Calculated properties

ωB97M-V//r2SCAN+rVV10 run on amorphous SiO2 with 4.1 OH per nm², reaction O-H* + O-SiF3* → (O)2SiF2* + HF (later ligand exchange; following O-H* + SiF4 → O-SiF3* + HF; the grafted Si is bonded to one O of the surface), 1.45 nm² cell (remark: not checked against measurements; one patch of a glass that a learned potential made) finished: reaction energy (to the separated products) = 0.75 eV, reaction energy (to the adsorbed products, before desorption) = 0.39 eV, desorption energy of the gaseous product = 0.36 eV
r2SCAN ΔSCF on r2SCAN+rVV10 geometries run on F-terminated amorphous HfO2 (6.7 F nm⁻²), surface Hf atom (bonded to 5 O and F, and to Cl of the adsorbate; 3.3 Å below the adsorbate-free surface's top heavy atom) beside intact adsorbed AlMe2Cl, adsorbate coverage of 0.84 per nm² (remark: its lab check passed, but had no case like this; one small patch, and a learned potential made the glass; the surface is metastable, as it has a lower form; its calibration, in a metal, may not carry over; less sure for a transition metal in a compound) finished: core-level Hf 4f7/2 binding energy (from the vacuum level of the adsorbate-free surface, calibrated to one measured line) = 22.71 eV